First-principles data

B3LYP-D4/C-PCM predicts that the first intermediate in the aqueous cleavage of the Ge-O bond of Ge(OH)F2-OSiH3 (a cluster model of SiGe's oxide) by acid hydrolysis with H3O⁺ (3 further explicit waters, etchant at 1 mol/L, associative path; at this point: adduct) has a Ge-O distance (bond to the leaving group) of 1.763 Å.
transition-state theory on RPBE//r²SCAN+rVV10 gives the reaction ZrCl4 → ZrCl3* + Cl* (dissociative adsorption) on bare wurtzite ZnO(10-10) (1.34 nm² cell) (remark: r2SCAN+rVV10 missed its lab check on barriers) a log10 of the rate constant of crossing the barrier in s⁻¹ (from the adsorbed state, 100 °C) of 9.3, a log10 of the rate constant of crossing the barrier in s⁻¹ (from the adsorbed state, 200 °C) of 10.1, a log10 of the rate constant of crossing the barrier in s⁻¹ (from the adsorbed state, 300 °C) of 10.6 and a log10 of the rate constant of crossing the barrier in s⁻¹ (from the adsorbed state, 400 °C) of 10.9.
HSE06 hybrid DFT predicts that the oxygen-vacancy–nitrogen complex near the interface of o-HfO2(100) grown on a-SiO2 (0.3 Å into the orthorhombic HfO2 from interface 1) (remark: one site in one model) has a net spin moment (charge state +1) of 0.00 μB, a length of the N atom's shortest bond, to O (charge state +1) of 1.417 Å and an intrinsic atomic orbital (IAO) charge of the N atom (charge state +1) of -0.61 e.
DFT (PBEsol) predicts that the band of the Ga-O stretch of O bonded to Ga and Si (mixed with the antisymmetric Si-O stretch of O bonded to Ga and Si; the higher in wavenumber of 2 such; one mode per cell) at the reacting site after the step O-H* + O-SiMe2(NMe2)* → (O)2SiMe2* + HNMe2 (earlier: SiMe2(NMe2)2 binds at O-H and loses NMe2 as HNMe2) on a-InGaZnO4 with 6.9 surface OH sites per nm² (1.2 nm² cell) (remark: not checked against measurements; one small patch, and a learned potential made the glass; the product may have lower forms; rough, from few k-points) has an infrared intensity (per cell, summed over both in-plane directions) of 15 km/mol.
rev-vdW-DF2 predicts that CH2 adsorbed on Mo(110) with an O precoverage of 10.7 nm⁻² (1.12 nm² cell) (remark: the layer has a lower arrangement that the search missed) has a net Bader charge on the adsorbate of -0.66 e, a work function change on adsorption of -0.09 eV and a highest harmonic wavenumber of the adsorbate of 2907 cm-1.
HSE06 hybrid DFT gives the Mg_Ga substitutional defect near the Al2O3/GaN(0001) interface (3.5 Å into the GaN from interface 1, the Ga face, (0001), of GaN against Al2O3) (remark: one site in one model; shallow levels aren't counted) a stable charge with the Fermi level at the VBM of GaN of 1 e and a stable charge with the Fermi level at the CBM of GaN of -1 e.
ωB97M-V/SMD//B3LYP-D4 gives the third transition state in the aqueous cleavage of the Si-O bond of Si(OH)3-OH by HF2⁻ (4 further explicit waters, etchant at 1 mol/L, associative path; at this point: Si-O breaks) a Si-O Wiberg bond order (bond to the leaving group) of 0.20, an intrinsic atomic orbital charge on the central Si of 1.94 e and an intrinsic atomic orbital charge on the leaving O of -0.76 e.
r2SCAN meta-GGA predicts that substitutionally Zr-doped Zn2SnO4 (P4122) (12.5% of Sn sites, 1.5×10²¹ cm⁻³) (periodic array of neutral dopants, at the undoped r2SCAN lattice, no spin-orbit coupling) (remark: not checked against measurements) has a dopant scattering potential for electrons (rms matrix element times cell volume, between states 0.81 Å⁻¹ apart and 1.69 eV from the band edge) of 45 eV Å³.
RPBE-D3(0) on r²SCAN+rVV10 geometries gives one O2 molecule on free-standing graphene with an N_4V_2 defect (a divacancy whose 4 rim atoms are N) (at the transition state for passing through) (remark: the gas bonds to the opening on its way, and may stay there; the molecule splits and forms again on the way; the molecule can also react with the sheet) a net spin moment of 2 μB.
r²SCAN+rVV10 gives the Na_i defect in ordered GeSe0.75S0.25 [P-1] (an ordered alloy) (remark: this charge state isn't settled) a Bader charge of the Na atom (defect charge -1) of 0.82 e.
r²SCAN+rVV10 gives a loss peak (mostly the umbrella of CH3 bonded to Si) in the infrared difference spectrum (after less before, reacting groups only, field normal to the surface, 20 cm-1 line width) of the step O-SiMe3* + AlMe3 → O-AlMe2* + SiMe4 (earlier: SiMe3(NMe2) binds at O-H and loses NMe2 as HNMe2) on hydroxylated α-Al2O3(0001) (15.3 bridging OH/nm²) (1.4 nm² cell) (remark: such values missed their lab check in r2SCAN+rVV10; the product may have lower forms) a harmonic wavenumber of 1249 cm-1.
HSE06 hybrid DFT gives interstitial O near the interface of amorphous Al2O3 on bixbyite In2O3(001) (0.4 Å into the amorphous Al2O3 from interface 2, bonded to 2 Al + 1 In at charge +2, bonded to 4 Al at charge -2) (remark: one site in one model; the defect moves or rebonds away from this site) a net spin moment (charge state 0) of 0.00 μB, a length of the O atom's shortest bond, to Al (charge state 0) of 1.721 Å and an intrinsic atomic orbital (IAO) charge of the O atom (charge state 0) of -0.90 e.
r²SCAN-D4//ωB97X-D3(BJ) predicts that the gas-phase dissociative electron attachment e⁻ + Mg(EtCp)F → Mg(EtCp) + F⁻ (remark: not checked against measurements) has a thermochemical threshold energy at 0 K of 2.70 eV.
r²SCAN ΔSCF on r²SCAN+rVV10 geometries gives a C atom (in C8H13Pt; bonded to H and 2 C; C-C 1.37 to 1.45 Å) of reacted Pt(MeCp)Me3 (split into C8H13Pt (on Ge and Si) and CH3 (on Si)) on bare Si0.5Ge0.5(100), with buckled dimers (p(2×2)) (coverage 0.82 per nm²) (remark: its lab check passed, but had no case like this; one random arrangement of the alloy; other products may be lower; less sure, as electrons probably drifted into a level that the hole pulls down) a core-level C 1s binding energy (from the vacuum level of the adsorbate-free surface, calibrated to one measured line) of 289.23 eV.
rev-vdW-DF2//r²SCAN+rVV10 predicts that the reaction HF(g) → F(surface) + 1/2 H2(g) on initially bare Au(111), after adsorbing 6.9 F per nm² (0.87 nm² cell) (remark: r2SCAN+rVV10 missed its lab check; a rebuilt layer, which a real surface needn't reach) has a mean reaction energy (from zero up to this coverage) of 1.06 eV.
PBE0-D3(BJ)/SMD//B3LYP-D4 predicts that the aqueous-phase H2SO5 oxidation of the Si-Si bond in SiF2-Si on a silicon (100) surface modeled by an edge of a ten-atom silicon cage with H termination (3 further explicit waters, etchant at 1 mol/L, its parts already together, multistep oxidation) (remark: this method missed its lab check) has a Gibbs energy of the reactant complex relative to the separated reactants (25 °C) of 35.1 kJ/mol, a Gibbs energy of the first transition state relative to the separated reactants (Si-O forms and H transfer, 25 °C) of 75.6 kJ/mol, a Gibbs energy of the intermediate relative to the separated reactants (adduct, 25 °C) of 67.5 kJ/mol, a Gibbs energy of the second transition state relative to the separated reactants (Si-O forms, Si-Si breaks, O-O breaks and H transfer, 25 °C) of 78.1 kJ/mol and a Gibbs energy of the product complex relative to the separated reactants (25 °C) of -473.0 kJ/mol.
r2SCAN meta-GGA predicts that a Ga dangling bond (backed by three N) with Ge in place of the Ga near the interface of SiO2 on the polar faces of Al0.25Ga0.75N (0.6 Å into the Al0.25Ga0.75N from interface 1, the metal face, (0001), of Al0.25Ga0.75N against SiO2) (remark: one site in one model; one charge is only metastable; the defect moves or rebonds away from this site; the carrier is trapped on other atoms nearby; the same calculation in HSE06 missed its lab check) has a transition level above valence band of Al0.25Ga0.75N (-1/-2) of 3.71 eV.
HISS predicts that an N vacancy with 2 H atoms added near the interface between SiO2 and the polar faces of GaN (1.3 Å into the GaN from interface 1, the Ga face, (0001), of GaN against SiO2) (remark: one site in one model; the defect moves or rebonds away from this site; includes a wider rearrangement of the stack; an unsure charge correction; the passivant doesn't stay bonded at the defect; its depth differs with its charge; not checked against measurements) has a passivation reaction energy (negative if exothermic) exchanging atoms with H2 molecules (Fermi level at mid-gap of GaN) of -0.15 eV.
LAK on r²SCAN geometries gives SiGe (F-43m) with Zn on 3.12% of the Si sites (7.3×10²⁰ cm⁻³) (ordered alloy, periodic array of neutral dopants, at the undoped r2SCAN lattice, no spin-orbit coupling) (remark: the same calculation in HSE06 missed its lab check) a computed change in the band gap on doping (between the host-like band edges) of -0.207 eV.
HSE06 ΔSCF on r²SCAN+rVV10 geometries gives a C atom (in C2H5S; bonded to 3 H and C) of reacted EtSH (split into C2H5S (on Y) and H (on O)) on (111)-oriented bixbyite Y2O3 with a bare surface (coverage 0.52 per nm²) (remark: its lab check passed, but had no case like this; other products may be lower) a core-level C 1s binding energy (from the vacuum level of the adsorbate-free surface, calibrated to one measured line) of 289.80 eV.
HSE06 on r²SCAN+rVV10 geometries gives Al-doped monoclinic Hf0.75Zr0.25O2 (P21/c) with Al on 6.25% of cation sites and charge-compensating vacancies on 1.56% of O sites (stress-free, one quasi-random Hf23Zr7Al2O63 cell) (remark: not checked against measurements) a highest filled level relative to the polar Pca21 phase's (aligned at the anions) of 0.07 eV and a lowest empty level relative to the polar Pca21 phase's (aligned at the anions) of 0.33 eV.
r2SCAN meta-GGA gives Al on Sc's site next to a vacancy of O in cubic Sc2O3 [Ia-3] (charge +1, C1 symmetry) a bond length Al-O (the shortest at the defect) of 1.839 Å and a net spin moment of 1 μB.
ωB97M-V/SMD//B3LYP-D4 with 12 explicit outer waters plus a DLPNO-CCSD(T) correction found without them predicts that the aqueous equilibrium [Pt(NH3)3(H2O)]²⁺ ⇌ [Pt(NH3)3(OH)]⁺ + H⁺ (remark: the same calculation in ωB97M-V/SMD missed its lab check; the method's mean absolute error on like measurements is 1.9 log units) has a pKa at 25 °C of 0.8.
r²SCAN on HSE06 geometries predicts that B on Si's site next to Hf on Si's site in beta-Si3N4 [P63/m] (charge 0, spin 1/2, about Cs symmetry, nucleus: Si with 4 N at 1.73 to 1.76 Å, 3.2 Å from the atom with the most spin, mean of 2 alike) has a net spin on the atom (in its Voronoi cell) of 0.001 electrons.